Within r2SCAN-D4/SMD//B3LYP-D4, water attack on SiH2F-H with Si–H bond rupture in aqueous media (extra explicit H2O: 3, medium: pure water, mechanism: associative) (remark: this method missed its lab check) is found to have a Gibbs energy barrier at 25 °C (largest rise from the reactants or any minimum reached first) of 51.7 kJ/mol and a log10 of the Eyring rate per bond in s⁻¹ (25 °C, in pure water) of 3.7.
Within ωB97M-V//PBE0-D3(BJ), the gas-phase reaction SiCl3(NiPr2) → SiHCl3 + iPrN=CMe2 (remark: not checked against measurements) is found to have an activation enthalpy at 298 K (one step) of 273.6 kJ/mol, a Gibbs energy of activation at 298 K and 1 bar (one step) of 275 kJ/mol, a Gibbs energy of activation at 500 K and 1 bar (one step) of 276 kJ/mol and a Gibbs energy of activation at 700 K and 1 bar (one step) of 276 kJ/mol.
the isolated neutral C–La diatomic system (lowest electronic state found, unrestricted calculation) was studied in scalar-relativistic r2SCAN, where its net number of unpaired spins (1.6 Å apart) equals 1.
Lu-doped zinc-blende Al0.67Sc0.33N (2.08% of cations replaced) (0 GPa, Al31Sc16LuN48 quasirandom supercell, single configuration) was studied in r2SCAN+rVV10, where its effective coordination number of N equals 3.8 and its mean bond length of N equals 1.955 Å.
Within RPBE + dilute-defect thermodynamics, antisite–interstitial pair (Al_Ni + Ni_i) in Ni-Al compound NiAl (Pm-3m) (lowest-energy structure identified) (remark: not checked against measurements) is found to have an effective (Arrhenius) formation energy at 300 °C (stoichiometric crystal) of 5.00 eV, an effective (Arrhenius) formation energy at 300 °C (0.2 at.% excess Al) of 4.39 eV and an effective (Arrhenius) formation energy at 300 °C (0.2 at.% excess Ni) of 5.31 eV.
a 180° domain wall of (110) orientation in HfO2 in its polar orthorhombic Pca2_1 structure (a twin that exchanges a and b, by the operation (b,-a,-c)) was studied in PBEsol (remark: not checked against measurements), where its change in polarization across the wall (with oxygen staying in its cation tetrahedron) equals 108.7 μC/cm².
A surface Zn atom (bonded to 3 F and O; 1.4 Å below the surface's top heavy atom; one of 4 alike) of fluorinated wurtzite ZnO(10-10), with 11.9 F per nm² was studied in HSE06 ΔSCF on r2SCAN+rVV10 geometries (remark: its lab check passed, but had no case like this; the surface is metastable, as it has a lower form; its calibration, in a metal, may not carry over), where its core-level Zn 2p3/2 binding energy (from the vacuum level, calibrated to one measured line) equals 1028.99 eV.
Within rev-vdW-DF2//r2SCAN+rVV10, the removal of one surface atom as Al(g) on initially clean Al(111) after adsorption of 1.2 I atoms per nm² (0.83 nm² surface cell) (remark: not checked against measurements; an upper bound) is found to have a removal energy (at the easiest site found, with any ligands taken from the surface) of 3.63 eV.